Simulation summary

Cu3SbS4 (Pmn21), Sc substituting for Cu (site 2 of 2), 1 in 12 by r2SCAN+SOC (remark: doubtful: it includes the strain energy of another functional's geometry) → substitution energy -3.13 eV
AgCu9(110) slab (Pmmm, #47), film thickness 6.3 Å by WC → calculated band gap 0.00 eV
CaNiAl (Pbcm, #57) by r²SCAN → volume 19.0 Å³ per atom
NiAgCu2(100) slab (I4/mmm, #139), film thickness 7.5 Å by r²SCAN (remark: doubtful) → density of states within about 0.2 eV of the Fermi level 0.567 states/eV per atom
Ti4VO8 (C2/m), neutral Ti vacancy (site 3 of 3), 26-atom cell by r²SCAN → mean outward shift of the defect site's first shell of neighbours 0.092 Å, largest shift of a host atom 0.399 Å
Ta3WRu2, (101) film, thickness ≈ 9 Å, indexed as {310} in the underlying cubic cell by HSE03 → density of states within about 0.2 eV of the Fermi level 0.607 states/eV per atom
Ti3Cu2Ga (P4/mmm, #123) by HSE → calculated band gap 0.00 eV
Sc4AgZnGa2 (R-3m, #166), neutral scandium-on-gallium antisite defect, calculated in a cell of 32 atoms by GGA-PBEsol → density of states within about 0.4 eV of the Fermi level 0.955 states/eV per atom
ordered Mg0.5Zn1.5LaIn2 (C222, #21), silver on the indium site (site 2 of 3), 1 in every 12 substituted by DFT-LDA (remark: doubtful: it includes the strain energy of another functional's geometry) → substitution energy 0.30 eV
half-Heusler VRuSb by GW (G₀W₀@r2SCAN) → calculated band gap 0.62 eV
VCr2Mn (F-43m) by GGA-PBEsol → bulk modulus 268 GPa
CaRhZn (Pnma, #62) by r²SCAN → volume 19.0 Å³ per atom